Calculated properties

With r2SCAN+U and HSE06, we obtain for CoMoO3(SeO3)·H2O (P-1) an electronic permittivity of 3.74, an ionic permittivity of 6.16, a refractive index of 1.93, a birefringence of 0.146, a reflectance below the gap of 0.101 and an electronic polarisability of 15.5 Å³ per formula unit.
With HSE06, we obtain for Ag2Ta4O11 (R-3c) an electronic permittivity of 4.98, a refractive index of 2.23, a birefringence of 0.061, a reflectance below the gap of 0.145 and an electronic polarisability of 28.0 Å³ per formula unit.